1. aminated monoclinic HfO₂(001) surface with 3.8 NH₂ and 3.8 OH groups per nm² (all in bridging sites), reaction O-H* + MoF6 → O-MoF5* + HF, 1.06 nm² cell, gas at 10 Pa: transition-state theory on HSE06-D3(BJ)//r2SCAN+rVV10 (remark: not checked against measurements; the slab has a lower form) Arrhenius activation energy of desorption of the gaseous product (250 °C) 0.53 eV, log10 of the rate constant of desorption of the gaseous product in s⁻¹ (250 °C) 11.3
2. native oxide of tungsten, modeled as amorphous WO₃ with 4.1 OH per nm², reaction Ru(chd)(CO)3 → Ru(chd)(CO)2* + CO (Ru(chd)(CO)3 = tricarbonyl(1,3-cyclohexadiene)ruthenium), 1.46 nm² cell, gas at 10 Pa: transition-state theory on r2SCAN+rVV10 (remark: not checked against measurements; one patch of a glass that a learned potential made) Arrhenius activation energy of desorption of the gaseous product (250 °C) 0.17 eV, log10 of the prefactor of desorption of the gaseous product in s⁻¹ (250 °C) 13.8, log10 of the rate constant of desorption of the gaseous product in s⁻¹ (250 °C) 12.1
3. pristine TiN(100), reaction C4H3S* + H2 → thiophene + H* at a full inhibitor layer of thiophene (bound by thiophene → C4H3S* + ½ H2; 3.9 per nm²), 1.78 nm² cell, gas at 10 Pa: transition-state theory on r2SCAN+rVV10 (remark: this method missed its lab check on layers' densities and losses; other bonds change too) Arrhenius activation energy of desorption of the gaseous product (250 °C) 0.87 eV, log10 of the prefactor of desorption of the gaseous product in s⁻¹ (250 °C) 16.9, log10 of the rate constant of desorption of the gaseous product in s⁻¹ (250 °C) 8.6
4. amorphous Si₃N₄, surface groups: 4.3 NH₂/nm² + 4.3 NH/nm², reaction NH2* + ethanedithiol → C2H5S2* + NH3 (ethanedithiol = 1,2-ethanedithiol), 1.16 nm² cell, gas at 10 Pa: transition-state theory on r2SCAN+rVV10 (remark: not checked against measurements; its edge-sharing tetrahedra may be unusually reactive; one patch of a glass that a learned potential made; the slab has a lower form) Arrhenius activation energy of desorption of the gaseous product (250 °C) 0.41 eV, log10 of the prefactor of desorption of the gaseous product in s⁻¹ (250 °C) 14.8, log10 of the rate constant of desorption of the gaseous product in s⁻¹ (250 °C) 10.9
5. model SiOCH: methylated a-SiO₂, 2.8 Si-CH₃ nm⁻², 1.4 OH nm⁻², reaction O-H* + Si(NCO)4 → O-Si(NCO)3* + HNCO, 1.45 nm² cell, gas at 10 Pa: transition-state theory on rev-vdW-DF2//r2SCAN+rVV10 (remark: not checked against measurements; one patch of a glass that a learned potential made; the slab may have a lower form) Arrhenius activation energy of desorption of the gaseous product (250 °C) 0.31 eV, log10 of the rate constant of desorption of the gaseous product in s⁻¹ (250 °C) 12.3
6. disordered RuO2 layer on Ru(0001), with 3.8 OH per nm² (a model of ruthenium's native oxide), reaction C3H9OSi* + H2 → C3H10OSi + H* at a full inhibitor layer of (dimethylamino)trimethylsilane (bound by SiMe3(NMe2) + H* → SiC3H9* + C2H7N; 2.5 per nm²), 1.57 nm² cell, gas at 10 Pa: transition-state theory on optB88-vdW//r2SCAN+rVV10 (remark: r2SCAN+rVV10 missed its lab check on layers' densities and losses; its electronic state is in doubt; one patch of a glass that a learned potential made; with estimated vibrations) Arrhenius activation energy of desorption of the gaseous product (250 °C) 1.39 eV, log10 of the rate constant of desorption of the gaseous product in s⁻¹ (250 °C) 5.0
7. clean Cu(111), reaction C5H7N2* + H2 → IMe + H* at a full inhibitor layer of 1,3-dimethylimidazol-2-ylidene (bound by IMe → C5H7N2* + ½ H2; 3.4 per nm²), 1.48 nm² cell, gas at 10 Pa: transition-state theory on r2SCAN+rVV10 (remark: this method missed its lab check on layers' densities and losses) Arrhenius activation energy of desorption of the gaseous product (250 °C) 1.26 eV, log10 of the prefactor of desorption of the gaseous product in s⁻¹ (250 °C) 18.2, log10 of the rate constant of desorption of the gaseous product in s⁻¹ (250 °C) 6.1
8. amorphous MoO3 with 4.1 OH per nm² (a model of molybdenum's native oxide), reaction [C2H5O]* + MoO2Cl2 → Cl* + [C2H5O]MoO2Cl at a full inhibitor layer of ethanol (bound by EtOH + OH* → C2H5O* + H2O; 3.4 per nm²), 1.46 nm² cell, gas at 10 Pa: transition-state theory on optB88-vdW//r2SCAN+rVV10 (remark: not checked against measurements; one patch of a glass that a learned potential made; with estimated vibrations) Arrhenius activation energy of desorption of the gaseous product (400 °C) 0.95 eV, log10 of the rate constant of desorption of the gaseous product in s⁻¹ (400 °C) 12.2
9. OH-covered wurtzite CoO(0001) (5.7 bridging OH/nm²) as a model for the native oxide on Co, reaction Ru(cymene)(chd) → C16H21Ru* + H* (by C-H scission, and then H2O leaves to the gas, taking the surface's OH with it; Ru(cymene)(chd) = (1,3-cyclohexadiene)(p-cymene)ruthenium), 1.40 nm² cell, gas at 10 Pa: transition-state theory on HSE06-D3(BJ)//r2SCAN+rVV10 (remark: not checked against measurements; with estimated vibrations) Arrhenius activation energy of desorption of the gaseous product (250 °C) 1.10 eV, log10 of the rate constant of desorption of the gaseous product in s⁻¹ (250 °C) 7.0
10. amorphous Ta₂O₅ with 4.7 OH/nm², reaction Ru(PhEt)(Et-chd) → RuC8H12* + C8H10* (and then C8H10 leaves to the gas; Ru(PhEt)(Et-chd) = (1-ethyl-1,4-cyclohexadiene)(ethylbenzene)ruthenium), 1.27 nm² cell, gas at 10 Pa: transition-state theory on HSE06-D3(BJ)//r2SCAN+rVV10 (remark: not checked against measurements; one patch of a glass that a learned potential made; the slab has a lower form) Arrhenius activation energy of desorption of the gaseous product (250 °C) 0.76 eV, log10 of the rate constant of desorption of the gaseous product in s⁻¹ (250 °C) 10.0